Computed values

DFT-r2SCAN run on Au4Ta3(001) surface [P4/nmm] finished: surface energy = 1.14 J/m²
r²SCAN+rVV10 run on β-SeO2 [Pmc21], (100) surface finished: surface energy = 0.43 J/m²
DFT-r2SCAN run on Be2RhNiTa2(010) surface [Cmcm], NSP calculation finished: surface energy = 2.44 J/m²
DFT-r2SCAN run on Al4Cu9Sr(001) surface [I4/mcm] finished: surface energy = 1.42 J/m²
DFT-r2SCAN run on YZr2N [Cmmm], (110) surface finished: surface energy = 1.67 J/m²
DFT-r2SCAN run on PdCaGe3(211) surface [Pm-3n] finished: surface energy = 0.66 J/m²
DFT-r2SCAN run on SnAl2MgN4(100) surface [Pmn2_1] finished: surface energy = 2.08 J/m²
DFT-r2SCAN run on double perovskite CaSr2TeO6(011) surface finished: surface energy = 1.25 J/m²
DFT-r2SCAN run on Sr2P7Br(110) surface [P2_13] finished: surface energy = 0.30 J/m²
DFT-r2SCAN run on Ru3MnTi2Si2(100) surface [P-4m2] finished: surface energy = 2.32 J/m²
DFT-r2SCAN run on AlMg2SrBaLiN4(100) surface [P2_1/m] (remark: may be polar) finished: surface energy = 1.36 J/m²
DFT-r2SCAN run on RuSi15C16(11-20) surface [P3m1] finished: surface energy = 2.67 J/m²
DFT-r2SCAN run on W2C(111) surface [Pnnm] finished: surface energy = 2.78 J/m²
r²SCAN+rVV10 run on MgCs3Cl5(001) surface [I4/mcm] finished: surface energy = 0.30 J/m²
DFT-r2SCAN run on Ta3Ge(100) surface [I-4] finished: surface energy = 2.64 J/m²
DFT-r2SCAN run on RuSc4CsS4(0001) surface [R-3m] finished: surface energy = 0.31 J/m²
r²SCAN+rVV10 run on SnPt(221) surface [Pm-3m] (remark: perhaps lowered by a distortion) finished: surface energy = 0.16 J/m²
r²SCAN+rVV10 run on Tl2Se2O7(010) surface [C2/c] finished: surface energy = 0.28 J/m²
DFT-r2SCAN run on Mo3Ni20B6 [Fm-3m], (100) surface, no spin finished: surface energy = 2.84 J/m²
DFT-r2SCAN run on Ti5Al2N3(01-18) surface [R-3m] finished: surface energy = 2.06 J/m²
r²SCAN+rVV10 run on ordered NaSn0.5Ge0.5P(001) surface [Pmn2_1] finished: surface energy = 0.58 J/m²
DFT-r2SCAN run on V5W3Re10Al2 [I4/mmm], (101) surface finished: surface energy = 3.49 J/m²
DFT-r2SCAN run on Zn2HgSi3As6(131) surface [Fdd2] finished: surface energy = 0.71 J/m²
DFT-PBEsol run on Nb6O(101) surface [C2/m] finished: surface energy = 2.61 J/m²
DFT-r2SCAN run on GaFe9(431) surface [P4/m] finished: surface energy = 2.47 J/m²
DFT-PBEsol run on NiCa2Si3(134) surface [Fddd], NSP calculation finished: surface energy = 1.21 J/m²
r²SCAN+rVV10 run on ordered MgSn0.6Si0.4P2(310) surface [I-4] finished: surface energy = 0.95 J/m²
DFT-r2SCAN run on Pt7Al [Fm-3m], (211) surface finished: surface energy = 1.88 J/m²
DFT-r2SCAN run on PrLiSiO4(100) surface [I-4] finished: surface energy = 0.91 J/m²
DFT-r2SCAN run on C15 Ni2La(110) surface, NSP calculation (remark: perhaps lowered by a distortion) finished: surface energy = 1.01 J/m²
r²SCAN+rVV10 run on OsErHoB6(311) surface [Pbam] finished: surface energy = 2.82 J/m²
DFT-r2SCAN run on Nb9O21(PO4) [C2], (10-1) surface finished: surface energy = 0.98 J/m²